Calculated properties

ωB97M-V//r2SCAN+rVV10 predicts that the reaction Ti* + SiCl4(g) → [1 Si in Ti's place]* + TiCl4(g) at a top Ti atom (originally bonded to 5 O) on pristine (101) facet of anatase TiO2 (simulation cell with a 1.55 nm² cross-section parallel to the surface) (remark: not checked against measurements) has a reaction energy of the conversion of 0.15 eV.

ωB97M-V//r2SCAN+rVV10 predicts that the reaction Sn* + TiF4(g) → [1 Ti in Sn's place]* + SnF4(g) at a top Sn atom (originally bonded to 5 O) on SnO2 (rutile, P4₂/mnm, clean (110) surface) (simulation cell with a 1.29 nm² cross-section parallel to the surface) (remark: not checked against measurements; sensitive to the slab's thickness) has a reaction energy of the conversion of 1.79 eV.

HSE06-D3(BJ)//r2SCAN+rVV10 predicts that the reaction In* + WF6(g) → [1 W in In's place, with 3 F adsorbed]* + InF3(g) at a top In atom (originally bonded to 5 O) on bare bixbyite-type In2O3(111) (simulation cell with a 1.78 nm² cross-section parallel to the surface) (remark: not checked against measurements) has a reaction energy of the conversion of -0.52 eV.

ωB97M-V//r2SCAN+rVV10 predicts that the reaction Hf* + NbCl5(g) → [1 Nb in Hf's place, with 1 Cl adsorbed]* + HfCl4(g) at a top Hf atom (originally bonded to 6 O) on bare monoclinic HfO2(-111) (1.31 nm² cell) (remark: not checked against measurements) has a reaction energy of the conversion of -1.35 eV.

HSE06-D3(BJ)//r2SCAN+rVV10 predicts that the reaction Al* + SiF4(g) → [1 Si in Al's place, with 1 F adsorbed]* + AlF3(g) at a top Al atom (originally bonded to 3 O) on amorphous Al2O3 at zero adsorbate coverage (simulation cell with a 1.11 nm² cross-section parallel to the surface) (remark: not checked against measurements; one patch of a glass that a learned potential made) has a reaction energy of the conversion of -0.40 eV.

HSE06-D3(BJ)//r2SCAN+rVV10 gives the reaction Ni* + BF3(g) → [1 B in Ni's place, with 1 F adsorbed]* + NiF2(g) at a top Ni atom (originally bonded to 5 O) on (100)-oriented NiO with a clean surface (simulation cell with a 1.38 nm² cross-section parallel to the surface) (remark: not checked against measurements) a reaction energy of the conversion of 3.17 eV.

rev-vdW-DF2//r2SCAN+rVV10 gives the reaction Zr* + TaCl5(g) → [1 Ta in Zr's place, with 1 Cl adsorbed]* + ZrCl4(g) at a top Zr atom (originally bonded to 6 O) on bare m-ZrO2(-111) surface (simulation cell with a 1.33 nm² cross-section parallel to the surface) (remark: not checked against measurements) a reaction energy of the conversion of -1.13 eV.

rev-vdW-DF2//r2SCAN+rVV10 gives the reaction Zn* + SiBr4(g) → [1 Si in Zn's place, with 2 Br adsorbed]* + ZnBr2(g) at a top Zn atom (originally bonded to 3 O) on bare wz-ZnO(10-10) (simulation cell with a 1.34 nm² cross-section parallel to the surface) (remark: not checked against measurements) a reaction energy of the conversion of -3.55 eV.